## amorphous InGaZnO4, O atom (bonded to 1 In, 1 Ga and 1 Zn; 3.60 Å from the defect) at an O vacancy (charge +2; the missing O was bonded to 1 In, 1 Ga and 1 Zn; nearest metals Ga at 2.1 Å, Zn at 2.1 Å, In at 2.5 Å, Ga at 3.0 Å and Zn at 3.4 Å)
r²SCAN results
remark: not checked against measurements; a learned potential made the glass; without the cell's charged background, about 0.2 eV higher per unit of positive charge; with the core hole its sign may differ
initial-state contribution to the O 1s binding energy shift from the average over O atoms in the defect-free film: -0.23 eV
initial-state O 1s core-level binding energy shift relative to the same atom in the defect-free structure: 0.04 eV